When Sc2Pt2Ga3Si (Cm) is calculated with r2SCAN, the 400–700 nm absorption cross section per volume of a sphere in water in the small-particle limit is 13 μm²/μm³ and the 700–1350 nm absorption cross section per volume of a sphere in water in the small-particle limit is 4.8 μm²/μm³.
When Ga4ZnSc (Immm, #71) is calculated with r2SCAN, the 400–700 nm absorption cross section per volume of a sphere in water in the small-particle limit is 8.1 μm²/μm³ and the 700–1350 nm absorption cross section per volume of a sphere in water in the small-particle limit is 2.8 μm²/μm³.
When Sc2Pd9Bi (P4/mmm) is calculated with r2SCAN, the 400–700 nm absorption cross section per volume of a sphere in water in the small-particle limit is 10 μm²/μm³ and the 700–1350 nm absorption cross section per volume of a sphere in water in the small-particle limit is 4.4 μm²/μm³.
We ran r2SCAN on ZnCo5 (P-62m, #189) and found that its 400–700 nm absorption cross section per volume of a sphere in water in the small-particle limit is 13 μm²/μm³ and its 700–1350 nm absorption cross section per volume of a sphere in water in the small-particle limit is 3.8 μm²/μm³.
We ran r2SCAN on In2Au3Sb2 (C2/m, #12) and found that its 400–700 nm absorption cross section per volume of a sphere in water in the small-particle limit is 12 μm²/μm³ and its 700–1350 nm absorption cross section per volume of a sphere in water in the small-particle limit is 3.8 μm²/μm³.
We ran r2SCAN on Zn9Ni2La (I41/amd, #141) and found that its 400–700 nm absorption cross section per volume of a sphere in water in the small-particle limit is 15 μm²/μm³ and its 700–1350 nm absorption cross section per volume of a sphere in water in the small-particle limit is 4.5 μm²/μm³.
We ran r2SCAN on Al2Au7Cu2 (C2/m, #12) and found that its 400–700 nm absorption cross section per volume of a sphere in water in the small-particle limit is 25 μm²/μm³ and its 700–1350 nm absorption cross section per volume of a sphere in water in the small-particle limit is 2.8 μm²/μm³.
When GaAu5Mg2 (I4/mmm, #139) is calculated with r2SCAN, the 400–700 nm absorption cross section per volume of a sphere in water in the small-particle limit is 16 μm²/μm³ and the 700–1350 nm absorption cross section per volume of a sphere in water in the small-particle limit is 2.0 μm²/μm³.
We ran r2SCAN on Ag2Yb3 (P4/mbm, #127) and found that its 400–700 nm absorption cross section per volume of a sphere in water in the small-particle limit is 27 μm²/μm³ and its 700–1350 nm absorption cross section per volume of a sphere in water in the small-particle limit is 4.0 μm²/μm³.
When Zn3PdTi8 (P4/mmm, #123) is calculated with r2SCAN, the 400–700 nm absorption cross section per volume of a sphere in water in the small-particle limit is 15 μm²/μm³ and the 700–1350 nm absorption cross section per volume of a sphere in water in the small-particle limit is 3.8 μm²/μm³.
When Y6As5Se (C2/m, #12) is calculated with r2SCAN, the 400–700 nm absorption cross section per volume of a sphere in water in the small-particle limit is 10 μm²/μm³ and the 700–1350 nm absorption cross section per volume of a sphere in water in the small-particle limit is 4.3 μm²/μm³.
We ran r2SCAN on Cu2GdLiP2 (P-3m1, #164) and found that its 400–700 nm absorption cross section per volume of a sphere in water in the small-particle limit is 12 μm²/μm³ and its 700–1350 nm absorption cross section per volume of a sphere in water in the small-particle limit is 3.4 μm²/μm³.
We ran r2SCAN on Ir2Ni (I4/mmm, #139) and found that its 400–700 nm absorption cross section per volume of a sphere in water in the small-particle limit is 8.7 μm²/μm³ and its 700–1350 nm absorption cross section per volume of a sphere in water in the small-particle limit is 1.9 μm²/μm³.
When ordered Ba0.5Sr0.5Pt (Amm2, #38) is calculated with r2SCAN, the 400–700 nm absorption cross section per volume of a sphere in water in the small-particle limit is 14 μm²/μm³ and the 700–1350 nm absorption cross section per volume of a sphere in water in the small-particle limit is 4.9 μm²/μm³.
We ran r2SCAN on Ti4AlPN2 (P-6m2) and found that its 400–700 nm absorption cross section per volume of a sphere in water in the small-particle limit is 14 μm²/μm³ and its 700–1350 nm absorption cross section per volume of a sphere in water in the small-particle limit is 5.0 μm²/μm³.
We ran r2SCAN on thiospinel Co2CuS4 and found that its 400–700 nm absorption cross section per volume of a sphere in water in the small-particle limit is 15 μm²/μm³ and its 700–1350 nm absorption cross section per volume of a sphere in water in the small-particle limit is 4.7 μm²/μm³.